Relaxed structures from a DFT study of Te on C's site in B4C (Cm)

They can include metastable forms and reference structures, such as a clean host or a free molecule. Learned potentials proposed many of the starting structures, and made any amorphous part.

A periodic cell (B96C23Te, charge -1, atomic moments summing to 0.7 μB), relaxed in r2SCAN with forces of up to 0.58 eV/Å left:
120
Lattice="-4.8622 0 8.8409 -8.7521 -5.594 -0.0004 8.7521 -5.594 0.0004" pbc="T T T"
B 4.385 -8.369 0.031
B 4.382 -2.828 0.035
B 0.906 -9.718 0.409
B 0.908 -1.476 0.408
B -3.496 -6.958 0.529
B 0.936 -7.048 0.487
B 5.275 -6.963 0.526
B -3.495 -4.236 0.526
B 5.276 -4.228 0.528
B 0.933 -4.143 0.488
B -0.53 -10.25 1.267
B -1.978 -9.273 1.319
B -1.972 -7.474 1.34
B -6.349 -6.504 1.272
B 2.422 -6.497 1.345
B -6.349 -4.693 1.268
B 2.422 -4.696 1.343
B -1.972 -3.72 1.34
B -1.977 -1.923 1.315
B -0.53 -0.942 1.267
B -4.934 -7.487 1.422
B 3.821 -7.486 1.439
B -0.524 -6.501 1.421
B -0.523 -4.688 1.419
B -4.934 -3.706 1.423
B 3.821 -3.702 1.448
B 0.974 -9.745 2.161
B 0.975 -1.447 2.16
B -3.425 -6.962 2.272
B 0.989 -7.013 2.26
B 5.317 -6.985 2.254
B -3.424 -4.23 2.27
B 0.988 -4.178 2.261
B 5.317 -4.206 2.256
B -8.656 -5.597 2.576
B -6.924 -5.596 2.698
B -2.541 -8.363 2.791
B 1.927 -5.594 2.806
B -2.539 -2.827 2.787
B -4.343 -8.384 2.906
B 0.074 -5.596 2.907
B -4.345 -2.81 2.903
C 5.376 -5.597 2.971
C 1.078 -8.421 3.06
C -3.312 -5.596 3.116
C 1.079 -2.772 3.061
B -0.247 -8.315 3.58
B -4.668 -5.596 3.559
B -0.245 -2.875 3.579
Te -10.229 -5.593 3.919
C -6.028 -5.594 4.021
C -1.589 -8.265 4.079
C 2.869 -5.593 4.112
B 4.418 -5.6 4.146
C -1.587 -2.922 4.075
B -6.815 -8.371 4.401
C -5.089 -8.352 4.396
B -2.445 -5.594 4.44
C -0.684 -5.594 4.405
B -6.817 -2.819 4.401
C -5.089 -2.834 4.394
B 2.788 -6.961 4.939
B -5.97 -6.921 4.927
B -5.97 -4.268 4.927
B 2.795 -4.226 4.939
B -1.55 -6.971 4.959
B -1.552 -4.217 4.958
B -1.583 -9.477 5.105
B -1.585 -1.713 5.103
B 5.219 -5.621 5.64
B -4.493 -9.113 5.801
B 1.356 -7.507 5.836
B -4.491 -7.383 5.781
B -8.801 -6.525 5.829
B -0.045 -6.492 5.77
B -8.807 -4.657 5.828
B -0.045 -4.699 5.767
B -4.491 -3.807 5.782
B 1.358 -3.681 5.838
B -4.494 -2.073 5.8
B -7.397 -7.464 5.854
B -3.004 -6.487 5.888
B -3.004 -4.699 5.886
B -7.399 -3.721 5.856
B -2.965 -9.744 6.149
B -2.956 -1.47 6.168
B -5.885 -9.77 6.672
B -1.471 -7.013 6.72
B -5.929 -6.927 6.698
B -5.929 -4.259 6.696
B -1.471 -4.174 6.722
B -5.887 -1.418 6.673
B -1.37 -9.661 6.77
B -1.35 -1.54 6.77
B -5.065 -8.316 7.247
B -11.266 -5.601 7.229
B -9.374 -5.597 7.21
B -0.593 -5.594 7.225
B -5.066 -2.871 7.249
B -6.815 -8.372 7.328
B -2.385 -5.594 7.348
B -6.815 -2.818 7.326
C 3.033 -5.594 7.434
B -2.738 -8.632 7.587
C -1.285 -8.336 7.585
C -5.757 -5.592 7.557
C -1.276 -2.851 7.585
B -2.737 -2.561 7.579
B -7.102 -5.601 8.013
B 1.703 -5.594 7.959
C -3.988 -8.359 8.409
C -3.987 -2.833 8.41
C -8.441 -5.598 8.515
C 0.376 -5.594 8.507
C -11.878 -5.595 8.739
B 3.922 -5.597 8.731
C -7.509 -8.377 8.821
B -4.822 -5.596 8.839
C -3.096 -5.595 8.818
C -7.511 -2.813 8.817

A periodic cell (B252C62Te, charge +2), relaxed in r2SCAN with forces of up to 0.31 eV/Å left:
315
Lattice="1.4589 0 13.2618 -10.6971 -8.391 -4.4211 10.6971 -8.391 4.4211" pbc="T T T"
B -8.229 -9.298 -3.199
B -8.229 -7.484 -3.2
B -5.364 -9.764 -2.162
B -5.364 -7.018 -2.162
B -8.75 -8.391 -1.784
B -4.495 -11.185 -1.637
B -4.495 -5.597 -1.637
B -6.295 -11.181 -1.535
B -6.295 -5.601 -1.535
C -5.249 -8.391 -1.332
B -2.207 -11.178 -0.857
B -2.207 -5.604 -0.857
B -6.585 -8.391 -0.839
C -7.95 -8.391 -0.374
C -3.546 -11.186 -0.349
C -3.546 -5.596 -0.349
C -2.633 -13.98 -0.033
B -4.369 -8.391 -0.014
C -2.637 -8.391 -0.036
C -2.633 -2.803 -0.033
B 0.951 -15.327 0.393
B 0.95 -1.455 0.394
B 0.876 -12.619 0.51
B -3.496 -12.542 0.513
B -7.891 -9.754 0.517
B -3.497 -9.826 0.512
B 0.874 -9.75 0.527
B -7.892 -7.028 0.517
B -3.496 -6.956 0.512
B 0.873 -7.032 0.528
B -3.496 -4.24 0.514
B 0.876 -4.163 0.509
B -0.512 -15.834 1.253
B -1.97 -14.877 1.314
B -1.985 -13.076 1.331
B 2.387 -12.095 1.34
B -6.366 -10.283 1.328
B 2.382 -10.292 1.348
B -1.989 -9.291 1.333
B -1.989 -7.491 1.333
B -6.366 -6.499 1.329
B 2.382 -6.49 1.348
B 2.387 -4.687 1.34
B -1.985 -3.705 1.331
B -1.97 -1.905 1.314
B -0.512 -0.948 1.253
B -0.569 -12.094 1.423
B -0.569 -10.279 1.431
B -4.941 -9.299 1.417
B -4.941 -7.483 1.417
B -0.569 -6.503 1.432
B -0.569 -4.688 1.423
B 1.058 -15.318 2.117
B 1.058 -1.463 2.118
B -3.421 -12.555 2.263
B 0.938 -12.611 2.265
B 5.326 -12.565 2.269
B -7.789 -9.773 2.276
B -3.424 -9.812 2.26
B 0.95 -9.766 2.274
B 5.321 -9.814 2.285
B -7.789 -7.008 2.277
B -3.424 -6.969 2.259
B 0.949 -7.015 2.275
B 5.321 -6.968 2.285
B -3.422 -4.226 2.264
B 0.939 -4.17 2.265
B 5.326 -4.216 2.27
B -2.544 -13.973 2.776
B 1.823 -11.194 2.791
B -2.549 -8.391 2.778
B 6.202 -8.391 2.798
B 1.823 -5.588 2.79
B -2.545 -2.809 2.776
B 0.026 -11.187 2.904
B -4.343 -8.391 2.885
B 4.404 -8.391 2.916
B 0.026 -5.594 2.904
C 1.061 -14.028 3.071
C -3.285 -11.184 3.088
C 5.459 -11.193 3.099
C -7.686 -8.391 3.091
C 1.083 -8.391 3.098
C -3.285 -5.598 3.088
C 5.458 -5.588 3.099
C 1.061 -2.754 3.071
B -0.285 -13.905 3.547
B 8.5 -8.391 3.534
B -0.285 -2.876 3.546
B -4.626 -11.188 3.564
B 4.114 -11.186 3.569
B -9.01 -8.391 3.626
B -0.261 -8.391 3.568
B -4.626 -5.594 3.564
B 4.114 -5.596 3.569
C -1.621 -13.93 4.096
C -5.964 -11.196 4.067
C 2.775 -11.185 4.075
C -1.601 -8.391 4.069
C 7.171 -8.391 4.075
C -5.964 -5.586 4.067
C 2.775 -5.597 4.075
C -1.621 -2.852 4.096
B 1.934 -13.983 4.415
C 3.67 -13.99 4.38
B -2.43 -11.167 4.416
C -0.691 -11.173 4.397
B 6.33 -11.191 4.415
B -6.792 -8.391 4.398
C -5.061 -8.391 4.368
B 1.953 -8.391 4.418
C 3.687 -8.391 4.4
B -2.429 -5.615 4.416
C -0.691 -5.609 4.397
B 6.331 -5.591 4.415
B 1.934 -2.798 4.414
C 3.67 -2.792 4.38
B 2.827 -12.544 4.93
B -5.916 -9.828 4.917
B 2.826 -9.827 4.944
B 7.208 -9.751 4.935
B -1.55 -9.741 4.939
B -5.915 -6.954 4.917
B -1.55 -7.042 4.939
B 2.826 -6.955 4.943
B 7.208 -7.031 4.936
B -1.552 -4.209 4.949
B 2.826 -4.238 4.931
B -1.552 -12.573 4.95
B 4.336 -13.084 5.749
B -4.408 -9.288 5.735
B -4.408 -7.494 5.735
B 4.336 -3.698 5.75
B -0.039 -12.072 5.769
B 5.761 -12.1 5.843
B -2.992 -10.267 5.845
B -0.039 -10.276 5.761
B 5.763 -10.281 5.848
B -7.36 -9.306 5.822
B 4.337 -9.291 5.765
B -7.36 -7.476 5.822
B 4.337 -7.49 5.765
B -2.992 -6.515 5.845
B -0.039 -6.506 5.761
B 5.763 -6.501 5.848
B -0.039 -4.71 5.769
B 5.761 -4.682 5.843
B 1.408 -14.833 5.917
B 1.39 -13.049 5.851
B -2.999 -12.081 5.855
B 1.383 -9.298 5.851
B 1.383 -7.484 5.851
B -2.999 -4.7 5.855
B 1.389 -3.733 5.851
B 1.408 -1.948 5.917
B -0.027 -15.703 6.053
B -0.027 -1.077 6.051
B -1.481 -12.589 6.697
B 2.914 -12.546 6.684
B -5.835 -9.814 6.659
B -1.476 -9.756 6.688
B 2.898 -9.811 6.691
B 7.286 -9.771 6.685
B -5.834 -6.967 6.659
B -1.476 -7.026 6.688
B 2.898 -6.97 6.691
B 7.286 -7.011 6.686
B -1.481 -4.192 6.696
B 2.913 -4.235 6.685
B 10.941 -8.391 6.847
B 3.789 -13.975 7.201
B -0.6 -11.173 7.209
B -4.961 -8.391 7.179
B 3.762 -8.391 7.212
B -0.6 -5.609 7.209
B 3.789 -2.807 7.201
B 2.004 -13.952 7.337
B -2.396 -11.176 7.32
B 6.355 -11.189 7.319
B -6.743 -8.391 7.255
B 1.972 -8.391 7.322
B -2.396 -5.606 7.32
B 6.354 -5.592 7.319
B 2.003 -2.829 7.337
C -5.69 -11.177 7.497
C 3.031 -11.182 7.516
C -1.339 -8.391 7.517
C 7.344 -8.391 7.51
C -5.69 -5.605 7.497
C 3.031 -5.599 7.516
C -1.388 -13.942 7.56
C -1.388 -2.84 7.56
B 1.687 -11.174 7.994
B -2.683 -8.391 7.981
B 5.987 -8.391 7.951
B 1.687 -5.608 7.994
C 0.347 -11.179 8.497
C -4.023 -8.391 8.479
C 4.687 -8.391 8.522
C 0.347 -5.603 8.497
B -9.18 -8.391 8.711
C -7.445 -8.391 8.707
Te 10.214 -8.393 8.684
C 1.252 -13.97 8.808
B -4.83 -11.191 8.819
C -3.107 -11.188 8.81
B 3.895 -11.187 8.838
C 5.63 -11.184 8.818
B -0.476 -8.391 8.839
C 1.255 -8.391 8.816
B -4.83 -5.591 8.819
C -3.107 -5.594 8.81
B 3.895 -5.594 8.839
C 5.63 -5.599 8.818
C 1.252 -2.812 8.808
B -0.484 -13.967 8.851
B 8.046 -8.391 8.913
B -0.484 -2.815 8.851
B -3.958 -9.752 9.345
B -3.959 -7.031 9.345
B 0.39 -15.402 9.371
B -3.983 -12.625 9.366
B 4.771 -12.622 9.357
B 0.39 -12.534 9.36
B 0.395 -9.823 9.364
B 4.751 -9.753 9.374
B 0.396 -6.959 9.363
B 4.751 -7.029 9.375
B -3.982 -4.157 9.366
B 0.389 -4.248 9.36
B 4.772 -4.16 9.357
B 0.391 -1.38 9.371
B 8.962 -9.999 9.479
B 8.963 -6.783 9.479
B 1.907 -14.874 10.169
B 1.899 -13.076 10.167
B -2.471 -12.087 10.181
B 6.276 -12.092 10.189
B -5.39 -10.284 10.23
B -2.463 -10.287 10.18
B 6.236 -10.299 10.211
B 1.901 -9.291 10.184
B 1.901 -7.491 10.184
B -5.39 -6.498 10.23
B -2.463 -6.495 10.18
B 6.236 -6.483 10.211
B -2.471 -4.695 10.182
B 6.276 -4.689 10.19
B 1.898 -3.706 10.167
B 1.907 -1.908 10.169
B -1.056 -14.881 10.275
B -1.049 -13.066 10.28
B 3.321 -12.101 10.265
B 3.312 -10.287 10.276
B -1.047 -9.299 10.271
B 7.624 -9.303 10.347
B -1.046 -7.483 10.271
B 7.623 -7.479 10.347
B 3.312 -6.495 10.277
B 3.321 -4.68 10.266
B -1.049 -3.716 10.28
B -1.056 -1.9 10.275
B 0.466 -15.391 11.095
B 0.469 -12.552 11.108
B 4.839 -12.616 11.106
B 0.467 -9.811 11.112
B 4.817 -9.769 11.127
B 0.467 -6.97 11.111
B 4.816 -7.013 11.127
B 0.468 -4.23 11.108
B 4.839 -4.166 11.106
B 0.466 -1.39 11.095
B 9.146 -9.845 11.201
B 9.145 -6.937 11.201
B 1.345 -13.97 11.608
B 5.694 -11.195 11.642
B 1.341 -8.391 11.63
B 5.694 -5.587 11.642
B 1.345 -2.812 11.608
B -0.449 -13.976 11.741
B 3.904 -11.197 11.747
B -0.455 -8.391 11.739
B 10.063 -8.391 11.727
B 3.904 -5.585 11.747
B -0.449 -2.805 11.741
B 8.255 -8.391 11.819
C 0.597 -11.185 11.937
C 4.958 -8.391 11.949
C 0.597 -5.597 11.937
B 3.659 -13.944 12.356
B 3.616 -8.391 12.424
B 3.658 -2.838 12.356
B 7.974 -11.231 12.477
B 7.974 -5.551 12.477
C 2.321 -13.946 12.863
C 6.629 -11.181 12.936
C 2.279 -8.391 12.928
C 6.629 -5.601 12.935
C 2.321 -2.836 12.863
C 11.039 -8.391 12.972
C 3.191 -11.189 13.24
C 3.19 -5.594 13.239
B 1.461 -11.181 13.258
B 5.818 -8.391 13.279
C 7.546 -8.391 13.273
B 1.461 -5.6 13.258
B 6.693 -9.827 13.804
B 6.694 -6.955 13.804
B 8.215 -9.296 14.616
B 8.215 -7.486 14.616
B 5.272 -13.081 14.681
B 5.257 -9.3 14.712
B 5.257 -7.482 14.711
B 5.272 -3.701 14.681
C 11.296 -8.391 16.294

A periodic cell (B252C62Te), relaxed in r2SCAN with forces of up to 0.21 eV/Å left:
315
Lattice="1.4589 0 13.2618 -10.6971 -8.391 -4.4211 10.6971 -8.391 4.4211" pbc="T T T"
B -8.247 -9.297 -3.173
B -8.249 -7.483 -3.173
B -5.371 -9.765 -2.163
B -5.37 -7.017 -2.16
B -8.772 -8.389 -1.755
B -4.501 -11.185 -1.642
B -4.499 -5.596 -1.637
B -6.3 -11.185 -1.535
B -6.297 -5.597 -1.534
C -5.249 -8.39 -1.332
B -2.214 -11.186 -0.861
B -2.21 -5.591 -0.857
B -6.584 -8.398 -0.833
C -3.553 -11.181 -0.355
C -7.939 -8.392 -0.359
C -3.548 -5.591 -0.349
C -2.642 -13.975 -0.039
B -0.004 -11.186 0
B -4.368 -8.387 -0.015
C -2.636 -8.391 -0.035
B -0.002 -5.599 0.003
C -2.635 -2.8 -0.03
B 0.932 -15.331 0.421
B 0.931 -1.452 0.425
B 0.867 -12.625 0.521
B -3.508 -12.539 0.506
B -7.896 -9.761 0.527
B -3.501 -9.824 0.512
B 0.866 -9.754 0.53
B -7.846 -7.017 0.529
B -3.488 -6.954 0.51
B 0.869 -7.031 0.53
B -3.497 -4.233 0.518
B 0.874 -4.161 0.52
B -0.523 -15.845 1.296
B -1.981 -14.873 1.319
B -2.001 -13.072 1.325
B 2.376 -12.099 1.35
B -6.368 -10.287 1.327
B -1.993 -9.291 1.335
B -1.987 -7.492 1.336
B -6.319 -6.466 1.322
B 2.382 -4.69 1.345
B -1.988 -3.699 1.341
B -1.977 -1.9 1.322
B -0.525 -0.939 1.296
B -0.579 -12.095 1.426
B -0.576 -10.281 1.433
B 2.373 -10.294 1.353
B -4.945 -9.294 1.415
B -4.926 -7.473 1.412
B -0.571 -6.503 1.435
B 2.376 -6.492 1.351
B -0.571 -4.686 1.43
B 1.031 -15.33 2.146
B 1.035 -1.454 2.155
B 0.925 -12.618 2.28
B 5.322 -12.564 2.268
B -3.442 -12.548 2.253
B -7.777 -9.757 2.278
B -3.432 -9.807 2.261
B 0.94 -9.768 2.276
B 5.312 -9.814 2.286
B -7.678 -7.008 2.279
B -3.42 -6.967 2.26
B 0.943 -7.015 2.277
B 5.315 -6.968 2.28
B -3.424 -4.216 2.268
B 0.938 -4.168 2.274
B 5.324 -4.218 2.261
B -2.568 -13.956 2.762
B 1.812 -11.195 2.796
B -2.556 -8.389 2.78
B 6.193 -8.391 2.796
B 1.819 -5.591 2.793
B -2.546 -2.794 2.784
B 0.014 -11.188 2.905
B -4.356 -8.386 2.886
B 4.395 -8.39 2.917
B 0.023 -5.591 2.906
C 1.029 -14.029 3.1
C -3.299 -11.179 3.087
C 5.45 -11.194 3.102
C -7.711 -8.378 3.081
C 1.076 -8.392 3.102
C -3.283 -5.594 3.085
C 5.451 -5.587 3.092
C 1.054 -2.767 3.084
B -9.211 -8.304 3.185
B 8.492 -8.389 3.538
B -0.328 -13.934 3.592
B -4.637 -11.187 3.572
B 4.108 -11.189 3.58
B -0.268 -8.388 3.573
B -4.617 -5.59 3.58
B 4.11 -5.599 3.57
B -0.288 -2.799 3.586
C -1.684 -13.905 4.085
C -5.972 -11.195 4.076
C 2.766 -11.185 4.079
C -1.608 -8.387 4.072
C 7.161 -8.387 4.072
C -5.95 -5.583 4.084
C 2.772 -5.603 4.077
C -1.625 -2.81 4.108
B 1.931 -13.99 4.431
C 3.676 -13.981 4.377
B -2.442 -11.161 4.418
C -0.702 -11.172 4.397
B 6.331 -11.187 4.414
B -6.865 -8.396 4.394
C -5.089 -8.389 4.368
B 1.946 -8.393 4.423
C 3.679 -8.391 4.403
B -2.429 -5.601 4.417
C -0.695 -5.598 4.399
B 6.322 -5.587 4.408
B 1.927 -2.805 4.426
C 3.665 -2.797 4.382
B -1.574 -12.57 4.944
B 2.826 -12.546 4.936
B -5.936 -9.818 4.919
B 2.82 -9.827 4.947
B -1.559 -9.739 4.941
B 7.205 -9.748 4.935
B -5.938 -6.964 4.919
B -1.558 -7.034 4.939
B 2.819 -6.958 4.947
B 7.2 -7.024 4.931
B 2.826 -4.245 4.937
B -1.555 -4.18 4.952
B 4.349 -13.063 5.745
B -4.423 -9.284 5.739
B -4.424 -7.495 5.738
B 4.333 -3.699 5.749
B -0.048 -12.083 5.769
B 5.763 -12.086 5.839
B -3.004 -10.264 5.848
B -0.047 -10.282 5.761
B 5.76 -10.279 5.843
B -7.38 -9.306 5.831
B 4.334 -9.291 5.767
B -7.381 -7.48 5.832
B 4.332 -7.49 5.767
B -3.003 -6.512 5.842
B -0.049 -6.504 5.764
B 5.752 -6.495 5.839
B -0.045 -4.708 5.772
B 5.75 -4.678 5.833
B 1.391 -13.068 5.86
B -3.011 -12.079 5.859
B 1.377 -9.3 5.854
B 1.376 -7.485 5.854
B -3.004 -4.694 5.856
B 1.397 -3.75 5.859
B 1.399 -1.982 5.935
B 1.485 -14.857 5.959
B 0.003 -1.072 6.128
B 0.433 -16.095 6.395
B -1.486 -12.599 6.693
B 2.917 -12.549 6.692
B -5.849 -9.811 6.662
B -1.483 -9.759 6.689
B 2.895 -9.811 6.695
B 7.274 -9.764 6.681
B -5.851 -6.972 6.663
B -1.486 -7.025 6.688
B 2.894 -6.973 6.695
B 7.27 -7.005 6.674
B -1.488 -4.19 6.7
B 2.915 -4.237 6.691
B 10.898 -8.403 6.944
B 3.833 -13.961 7.198
B -0.609 -11.18 7.208
B -4.976 -8.391 7.183
B 3.767 -8.392 7.218
B -0.61 -5.608 7.211
B 3.787 -2.803 7.203
B 2.046 -13.957 7.348
B -2.403 -11.181 7.319
B 6.349 -11.182 7.32
B -6.76 -8.392 7.27
B 1.97 -8.392 7.324
B -2.405 -5.606 7.318
B 6.336 -5.591 7.309
B 2.008 -2.829 7.346
C -1.355 -13.971 7.518
C -5.705 -11.177 7.5
C 3.026 -11.181 7.519
C -1.347 -8.392 7.518
C 7.325 -8.384 7.472
C -5.708 -5.606 7.503
C 3.024 -5.603 7.52
C -1.394 -2.851 7.565
B 1.681 -11.188 7.991
B -2.693 -8.393 7.978
B 6.017 -8.393 8.026
B 1.678 -5.596 7.993
C 0.342 -11.184 8.495
C -4.032 -8.391 8.481
C 4.681 -8.393 8.534
C 0.339 -5.602 8.5
B -9.197 -8.391 8.743
C -7.46 -8.391 8.734
B -0.479 -13.981 8.836
C 1.268 -13.986 8.817
B -4.84 -11.193 8.82
C -3.115 -11.191 8.807
B 3.883 -11.189 8.845
C 5.616 -11.183 8.823
B -0.483 -8.392 8.839
C 1.249 -8.393 8.817
B -4.843 -5.592 8.823
C -3.118 -5.592 8.809
B 3.88 -5.595 8.845
C 5.611 -5.597 8.819
C 1.253 -2.809 8.82
B 7.976 -8.374 8.913
Te 10.289 -8.188 8.853
B -0.485 -2.813 8.856
B -3.969 -9.754 9.345
B -3.97 -7.03 9.348
B 0.389 -15.43 9.373
B -3.979 -12.631 9.355
B 4.766 -12.621 9.366
B 0.391 -12.547 9.356
B 0.388 -9.828 9.363
B 4.734 -9.755 9.382
B 0.389 -6.959 9.364
B 4.726 -7.03 9.381
B 8.812 -6.8 9.437
B -3.99 -4.155 9.364
B 0.386 -4.244 9.368
B 4.758 -4.159 9.363
B 0.399 -1.369 9.376
B 8.98 -9.904 9.455
B 1.897 -14.882 10.178
B 1.893 -13.084 10.176
B -2.474 -12.087 10.175
B 6.266 -12.091 10.197
B -5.402 -10.286 10.236
B -2.473 -10.288 10.177
B 6.226 -10.305 10.209
B 1.892 -9.294 10.187
B 1.891 -7.491 10.188
B -5.402 -6.498 10.239
B -2.473 -6.495 10.179
B 6.208 -6.485 10.21
B -2.477 -4.694 10.181
B 6.262 -4.69 10.19
B 1.89 -3.704 10.18
B 1.899 -1.909 10.178
B -1.06 -14.884 10.267
B -1.052 -13.07 10.267
B 3.312 -12.105 10.272
B 3.301 -10.291 10.282
B -1.055 -9.301 10.269
B 7.583 -9.293 10.322
B -1.054 -7.484 10.271
B 7.548 -7.51 10.329
B 3.297 -6.492 10.283
B 3.309 -4.681 10.275
B -1.053 -3.717 10.284
B -1.057 -1.903 10.277
B 0.456 -15.395 11.101
B 0.46 -12.556 11.106
B 4.828 -12.617 11.113
B 0.458 -9.814 11.112
B 4.807 -9.771 11.129
B 0.458 -6.972 11.113
B 4.799 -7.01 11.132
B 9.267 -6.962 11.108
B 0.461 -4.231 11.116
B 4.828 -4.167 11.111
B 0.46 -1.393 11.104
B 9.145 -9.85 11.193
B 1.333 -13.974 11.616
B 5.685 -11.195 11.645
B 1.331 -8.393 11.632
B 5.69 -5.588 11.644
B 1.336 -2.812 11.62
B -0.461 -13.976 11.736
B -0.461 -8.393 11.739
B -0.456 -2.807 11.747
B 3.897 -11.199 11.752
B 8.208 -8.381 11.79
B 9.93 -8.432 11.838
B 3.898 -5.585 11.754
C 0.591 -11.186 11.939
C 0.594 -5.603 11.943
C 4.946 -8.392 11.952
B 3.639 -13.958 12.362
B 3.605 -8.393 12.427
B 8 -5.628 12.415
B 3.644 -2.824 12.363
B 7.967 -11.205 12.46
C 2.305 -13.953 12.877
C 6.624 -11.179 12.937
C 2.269 -8.393 12.931
C 6.657 -5.606 12.922
C 2.31 -2.83 12.88
C 11.012 -8.404 13.009
C 3.183 -11.193 13.245
C 3.186 -5.593 13.244
B 5.805 -8.391 13.284
C 7.526 -8.392 13.264
B 6.684 -9.824 13.805
B 6.688 -6.959 13.799
B 8.206 -9.297 14.615
B 8.206 -7.491 14.612
B 5.266 -13.081 14.685
B 5.248 -9.3 14.715
B 5.25 -7.482 14.713
B 5.271 -3.706 14.677
C 11.291 -8.393 16.314
